DFT results

Compound & Case & Method & Remark & Energy change on dissociation at 0 K [eV] \\
\hline
gas-phase PF3 elimination from Ni(PF3)3⁻ yielding Ni(PF3)2⁻ & - & ωB97M-V//ωB97X-D3(BJ) & not checked against measurements; the double hybrid and the other functionals disagree & 2.25 \\
the gas-phase dissociation Sc(OH)⁺ → Sc⁺ + OH & - & ωB97M-V//ωB97X-D3(BJ) & not checked against measurements; unsure, as CCSD(T) disagrees & 5.14 \\
gas-phase dissociation MgH(NMe2)⁺ → Mg(NMe2) + H⁺ & - & ωB97M-V//ωB97X-D3(BJ) & not checked against measurements & 9.27 \\
separation of the isolated, weakly bound cluster anion BF2(OH2)⁻ into BF(OH2) and F⁻ & - & ωB97M-V//ωB97X-D3(BJ) & not checked against measurements; a ligand is only loosely held, with no true bond & 3.21 \\
unimolecular decomposition of the free CrOCl2 cation to O + CrCl2⁺ & - & ωB97M-V//ωB97X-D3(BJ) & not checked against measurements; unsure, as CCSD(T) disagrees & 3.48 \\
the gas-phase dissociation In(allyl)Me2⁻ (rearranged) → In(allyl)Me⁻ + CH3 & - & ωB97M-V//ωB97X-D3(BJ) & not checked against measurements; a structure keeps a stray imaginary mode & 1.55 \\
reaction VO(OH)⁺(g) → VO⁺(g) + OH(g) & - & ωB97M-V//ωB97X-D3(BJ) & not checked against measurements & 3.60 \\
gas-phase dissociation AuMe(CNMe)⁻ → Au(CNMe)⁻ (as loosely held pieces) + CH3 & CNMe: methyl isocyanide & ωB97M-V//ωB97X-D3(BJ) & not checked against measurements & 1.96 \\
gas-phase dissociation BMeBr2⁻ → BMeBr + Br⁻ & - & ωB97M-V//ωB97X-D3(BJ) & not checked against measurements & 1.44 \\
unimolecular decomposition of the free SiF(NH3) cation to F + Si(NH3)⁺ & - & ωB97M-V//ωB97X-D3(BJ) & not checked against measurements & 6.46 \\
gas-phase release of a singly charged chlorine cation from GaCl2(OH)⁺ to form GaCl(OH) & - & ωB97M-V//ωB97X-D3(BJ) & not checked against measurements & 5.99 \\
the gas-phase dissociation ZnMe(CF3)⁻ → Zn(CF3)⁻ + CH3 & - & ωB97M-V//ωB97X-D3(BJ) & not checked against measurements & 1.56 \\
gas-phase dissociation MgMe2⁻ → MgMe⁻ + CH3 & - & ωB97M-V//ωB97X-D3(BJ) & not checked against measurements; the ion is at best metastable & 1.89 \\
gas-phase dissociation NbMe⁺ → Nb + CH3⁺ & - & ωB97M-V//ωB97X-D3(BJ) & not checked against measurements & 5.66 \\
the gas-phase dissociation RuCl(CO)4⁻ → RuCl(CO)3⁻ + CO & - & ωB97M-V//ωB97X-D3(BJ) & not checked against measurements & 0.97 \\
gas-phase NH2 elimination from RhCl(NH2)⁻ yielding RhCl⁻ & - & ωB97M-V//ωB97X-D3(BJ) & not checked against measurements; spin-contaminated & 3.27 \\
H⁻ + HfHF2 dissociation channel of isolated HfH2F2⁻ & - & ωB97M-V//ωB97X-D3(BJ) & not checked against measurements & 3.01 \\
anion fragmentation (SnF(NH2)⁻ → SnF + NH2⁻, gas phase) & - & ωB97M-V//ωB97X-D3(BJ) & not checked against measurements & 3.20 \\
the gas-phase dissociation TiCl2I⁺ → TiClI⁺ + Cl & - & ωB97M-V//ωB97X-D3(BJ) & not checked against measurements; unsure, as CCSD(T) disagrees & 3.41 \\
loss of NH3⁺ from gaseous Co(CO)2(NO)(NH3)⁺ to leave neutral Co(CO)2(NO) & - & ωB97M-V//ωB97X-D3(BJ) & not checked against measurements; spin-contaminated & 4.42 \\
gas-phase dissociation Ti(C5Me5)(OMe)3⁺ → Ti(OMe)3 + C5Me5⁺ & - & ωB97M-V//ωB97X-D3(BJ) & not checked against measurements & 2.63 \\
gas-phase dissociation Te(OH)(OMe)⁻ → Te(OH)⁻ + OCH3 & - & ωB97M-V//ωB97X-D3(BJ) & not checked against measurements & 1.59 \\
H⁻ + AsHI dissociation channel of isolated AsH2I⁻ & - & ωB97M-V//ωB97X-D3(BJ) & not checked against measurements & 3.46 \\
gas-phase dissociation MgH(iPr)⁺ → MgH + iPr⁺ & - & ωB97M-V//ωB97X-D3(BJ) & not checked against measurements & 1.92 \\